DFT results

| Compound | Case | Method | Remark | Lower limit of log10 of the uptake rate on TiN(100) over that on Si3N4 at 350 °C | Upper limit of the base-10 logarithm of the uptake rate on TiN(100) relative to Si3N4 at 350 °C |
|---|---|---|---|---|---|
| bare TiN(100) compared with a-Si3N4 terminated by 4.3 NH2 and 4.3 NH groups per nm² | initial uptake of RuO4 with no inhibitor, 10 Pa precursor partial pressure | transition-state theory on optB88-vdW//r2SCAN+rVV10 (no better than guessing on published processes) | r2SCAN+rVV10 missed its lab check on sticking probabilities; first steps on ideal surfaces, not a film's selectivity; one patch of a glass that a learned potential made; the limits are for a further step that takes 1 s or no time; the slab has a lower form; this approach missed its lab check on selectivity; uptake on TiN(100) may be too high | 6.7 | 8.4 |